First-principles data

r2SCAN + Landauer transport predicts that the C11b MoSi$_{2}$(110)/Cl/C11b MoSi$_{2}$(110) junction with 2.8 Cl atoms/nm² (listed from the bottom up, close-packed rows parallel) (remark: this method missed its lab check on sharp joins of pure metals; an idealized interface; sensitive to the cell, as the crystal has few channels) has a specific resistance of 9.46 fΩ m², a mean electron reflection probability of 51.7 % and a Landauer conductance per area of 0.05461 ×10¹⁵ S/m².

PBE0-D3(BJ)//ωB97X-D3(BJ) predicts that gaseous BrCN (name: cyanogen bromide) has a vertical ionization energy of 11.67 eV and an adiabatic ionization energy of 11.55 eV.

transition-state theory on optB88-vdW//r2SCAN+rVV10 predicts that the reaction O-H* + MoCl5 → O-MoCl4* + HCl at a full inhibitor layer of butyltrihydroxysilane (bound by Si(nBu)(OH)3 + H* → SiC4H11O2* + H2O; 2.8 per nm²), less one molecule per cell, on non-crystalline SiO$_{2}$ with 4.1 surface OH groups per square nanometer (1.45 nm² cell, gas at 10 Pa) (remark: not checked against measurements; one patch of a glass that a learned potential made; the slab has a lower form; with estimated vibrations) has a log10 of the rate constant of the reaction from the adsorbed state in s⁻¹ (400 °C) of 3.3.

LDA on r2SCAN+rVV10 geometries gives the 180° domain wall on (11-20) in wurtzite BN (the armchair inversion boundary, at -4% biaxial strain across the polar axis) (remark: not checked against measurements) a wall energy of 1192.7 mJ/m² and a barrier for the whole wall to move one step of 1115.6 mJ/m².